Computed values

[r2SCAN+rVV10] Au(111) [Fm-3m]/Mo5Ge3(110) [I4/mcm] interface: work of separation per unit area = 2.93 J/m2, shortest interatomic distance across the interface = 2.69 Å, Φ(film) − Φ(substrate) = 0.85 eV
[r2SCAN+rVV10 with HSE06 band edges] PtSi(011) [Pnma] contact on BaO2(110) [I4/mmm] (remark: this method failed a lab check: a barrier's change between two metals on one substrate): n-type barrier height = 1.20 eV, p-type barrier height = 2.66 eV
[r2SCAN+rVV10 with HSE06 band edges] BAs(110) [F-43m] deposited on LaLuO3(100) [Pnma]: hole barrier from the film into the substrate = 3.61 eV, electron barrier from the substrate into the film = -1.19 eV
[r2SCAN+rVV10] Im-3m Cr(111) on R-3m RbHoO2(0001): shortest interatomic distance across the interface = 3.74 Å, interface dipole potential step ΔV = 2.19 eV